Calculated properties

Cs2La2CeS6 [C2/m] / r2SCAN+rVV10 / highest phonon frequency: 292 cm-1 / highest longitudinal phonon frequency at gamma: 292 cm-1 / mean phonon frequency: 151 cm-1 / Debye temperature of the mean phonon frequency: 289 K / widest phonon gap: 28 cm-1 / zero point energy: 28.0 meV/atom
SrBiSbO6 [P-31c], at 600 K / r2SCAN / lattice thermal conductivity (a): 4.0 W/(m K) / lattice thermal conductivity (b): 4.0 W/(m K) / lattice thermal conductivity (c): 1.8 W/(m K)